Computed values

With r²SCAN+rVV10, we obtain for a (101)-oriented surface of tetragonal Ga2Te5Zn4 in I4_1/amd a surface energy γ of 0.56 J/m^2.
With r²SCAN+rVV10, we obtain for Ba3PdO4 in Cmcm a formation energy per atom of -2.31 eV atom⁻¹.
Calculations on triclinic Cd5MgP12Si6 in P1 with HSEsol yield a formation energy per atom of -0.30 eV atom⁻¹.
With Boltzmann equation in r²SCAN, we obtain for triclinic MoNaO2 in P-1 (temperature: 300) a r2SCAN BTE lattice thermal conductivity at 300 K, averaged over x, y and z of 10.84 W/(m K), a lattice contribution to the thermal conductivity along the least conducting axis at 300 K, calculated by solving the BTE with the r²SCAN functional of 6.15 W/(m K), a ratio of largest to smallest principal lattice thermal conductivity at 300 K from the phonon Boltzmann equation at the r²SCAN level of 2.31, an average relative linewidth ⟨Γ/ω⟩ at 300 K from the r2SCAN phonon Boltzmann equation of 1.10 % and a relative coherence contribution to the lattice thermal conductivity at 300 K (BTE, r2SCAN) of 3.12 %.
Calculations on monoclinic AlCaLiMgS4 in Pc with r2SCAN yield an optical dielectric constant of 3.84, a lowest optical phonon frequency at Γ of 75 cm⁻¹, a maximum zone-center phonon frequency with LO-TO splitting of 503 cm⁻¹ and an average polar-mode frequency ⟨ω⟩ of 241 cm⁻¹.
Calculations on MnTe2O5 in P42/nbc with harmonic phonons (r²SCAN+U, with PBEsol+U's Born charges) yield a lowest optical phonon frequency at Γ from r2SCAN+U (negative if imaginary) of 34 cm⁻¹, an average phonon frequency (r2SCAN+U) of 326 cm⁻¹, a zero-point energy (r2SCAN+U) of 60.6 meV per atom, a phonon ω_max (r2SCAN+U) of 769 cm⁻¹, an RMS displacement of O along one axis at 0 K (r2SCAN+U) of 0.0614 angstrom and a mean force constant of the oxygen sublattice at the r²SCAN+U level of 203 N/m.
Calculations on α-manganese telluride with Boltzmann equation in r²SCAN+rVV10 (remark: without scattering by spins) yield a ratio of largest to smallest principal lattice thermal conductivity at 300 K from the phonon Boltzmann equation at the r²SCAN level of 1.58, a lattice contribution to the thermal conductivity along the least conducting axis at 300 K, calculated by solving the BTE with the r²SCAN functional of 1.81 W/(m K) and an average κ_lat (r2SCAN+vdW, 300 K) of 2.16 W/(m K). Experimentally, it has a thermal conductivity of 0.013 W/(cm K) (298 K, stoichiometric).
With r2SCAN, we obtain for orthorhombic HfO8Sn3 in Cmmm a K_0 of 212 GPa.
Calculations on PtAlSi in F-43m with r2SCAN yield a K_0 of 166 GPa.
With HSE06, we obtain for rhombohedral HHgS2Ta in R3m a theoretical E_g (direct) of 0.92 eV.
With AMSET (on r²SCAN's bands), we obtain for LuYGaSbO7 in Imma (wavelength: 248, thickness: 2000, diameter: 50, bias: 3, gap: HSE06, bands: semilocal) a μ_e in the photodiode of 64.5 cm² V⁻¹ s⁻¹ and a mobility μ_p of holes in the photodiode material of 8.7 cm² V⁻¹ s⁻¹.
Calculations on orthorhombic GeO4Sn in Cmmm (temperature: 300, grain: 20) with Boltzmann equation in PET-MAD, on a structure that the potential relaxed and DFT didn't yield a direction-averaged κ_L for 20 nm grains at 300 K from the phonon BTE with an MLIP of 10.23 W/(m K).